[Cu(C5H7O2)2]- in aqueous media, distorted trigonal planar, singlet, ligand bound by 1 C and 2 carbonyl O; ligand, in any protonation state: acetylacetonate / ωB97M-V/SMD//B3LYP-D4 with no outer waters / WBO for the Cu–carbonyl O bond of the ligand: 0.15 / Wiberg bond order of the Cu–C bond to the ligand: 0.14